Task: estimate the DFT-LDA result for CClN (space group Imm2).
Answer: lowest optical phonon frequency at Γ (imaginary shown as negative) 116.5 1/cm

Task: estimate the PET-MAD-S 1.6 (machine-learned potential) result for La2W (space group I4/mmm).
Answer: lowest optical phonon frequency at Γ (imaginary shown as negative) 46.02 1/cm

Task: estimate the SevenNet-0 (machine-learned potential) result for Rh2Ni12CuAg (space group Cmmm).
Answer: lowest optical phonon frequency at Γ (imaginary shown as negative) 65.25 1/cm

Q: What does DFT (PBEsol) give for CaScAgTe3 (space group Cmcm)?
A: The lowest optical phonon frequency at Γ (imaginary shown as negative) is 37.50 1/cm.

Task: estimate the MACE-MPA-0 (machine-learned potential) result for Co2Ni3Cu2Al7 (space group Amm2).
Answer: lowest optical phonon frequency at Γ (imaginary shown as negative) 39.37 1/cm

Q: What does hybrid DFT (HSE06) give for TiCoGe (space group P63mc)?
A: The lowest optical phonon frequency at Γ (imaginary shown as negative) is 114.8 1/cm.

Task: estimate the rVV10 result for C22H15Br2O6P (space group P1).
Answer: lowest optical phonon frequency at Γ (imaginary shown as negative) 29.32 1/cm

Task: estimate the optB88-vdW result for HgBr2 (space group Cmc21) (at 1.5 GPa) (remark: doubtful).
Answer: lowest optical phonon frequency at Γ (imaginary shown as negative) 28.12 1/cm

Task: estimate the DFT (PBEsol) result for Ta3Pt2Ni (space group P21/m).
Answer: lowest optical phonon frequency at Γ (imaginary shown as negative) 48.61 1/cm

Task: estimate the DFT (PBEsol) result for USrO4 (space group R-3m).
Answer: lowest optical phonon frequency at Γ (imaginary shown as negative) 123.5 1/cm, average ε_∞ 6.212, directionally averaged long-wavelength refractive index 2.492 and birefringence (n_e − n_o) -0.399

Q: What does DFT (PBEsol) give for AgZn5 (space group F-43m)?
A: The lowest optical phonon frequency at Γ (imaginary shown as negative) is -31.21 1/cm.

Task: estimate the DFT-LDA result for SrRu2Pb2 (space group I4/mmm).
Answer: lowest optical phonon frequency at Γ (imaginary shown as negative) -46.64 1/cm